| Compound | Space group | Functional | Remark | Bulk modulus [GPa] |
|---|---|---|---|---|
| MoPdGe | P$\bar{6}$2m, no. 189 | MACE-MPA-0 (machine-learned potential) | doubtful: it relaxed to a cell whose proportions differ from the given one's by over 8% | 200 |
| Sr$_{2}$RuGaN | P4/mmm, no. 123 | DFT-PBEsol | - | 73 |
| MnFePtGa | F$\bar{4}$3m, no. 216 | DFT-PBEsol | - | 214 |
| In$_{3}$GaN$_{2}$As$_{2}$ | Cmm2, no. 35 | PET-OMat-S (machine-learned potential) | - | 76 |
| ordered Si$_{1.75}$Ge$_{1.25}$P$_{4}$ | P1, no. 1 | PET-MAD-S 1.6 (machine-learned potential) | - | 60 |
| Zr$_{2}$TiNi | P4mm, no. 99 | DFT-PBEsol | - | 124 |
| CaRu2GeAs | I4mm | DFT-HSE06 | - | 118 |
| Y4ScInN6 | Pm | PET-MAD-S 1.6 (machine-learned potential) | - | 158 |